Computed values

Experiment gives CdSiO3 (phase not stated) a formation enthalpy of -1189 kJ/mol (298 K). We ran DFT-r2SCAN on monoclinic cadmium metasilicate (CdSiO3) [C2/c] and found that its formation energy is -2.34 eV/atom.

When tetragonal ordered Sn0.5Ge0.25Si0.25 [I-42d] is calculated with DFT-HSE06, the computed band gap is 0.59 eV.

We ran DFT-r2SCAN on triclinic HoWO4Br [P-1] and found that its hole mass (along a) is 0.39 m_e.

We ran DFT-r2SCAN on triclinic Hf2ON2 [P1] and found that its electron mass (at 14° from a) is 0.83 m_e, its electron mass (at 13° from the normal to the ac plane) is 1.1 m_e and its electron mass (at 8° from c) is 2.2 m_e.

We ran DFT-r2SCAN on Ca2Fe2Ge2C [C2/m] and found that its volume is 17.1 Å³/atom.

We ran DFT-r2SCAN on tetragonal LaAg2PuO2Se2 [P4mm] and found that its hole mass (in the ab plane) is 47 m_e.

We ran DFT-r2SCAN on FeRuIrGe [F-43m] and found that its mean Bader basin volume (Fe) is 9.4 Å³, its mean Bader basin volume (Ru) is 15.2 Å³, its mean Bader basin volume (Ir) is 17.8 Å³ and its mean Bader basin volume (Ge) is 11.8 Å³.

When orthorhombic LaFe2SiN [Cmcm] is calculated with DFT-r2SCAN, the states at the Fermi level per eV per atom of its element (La 5d) is 0.038, the states at the Fermi level per eV per atom of its element (La 4f) is 0.011, the states at the Fermi level per eV per atom of its element (Fe 3d) is 0.15, the states at the Fermi level per eV per atom of its element (Si 3p) is 0.025 and the states at the Fermi level per eV per atom of its element (N 2p) is 0.027.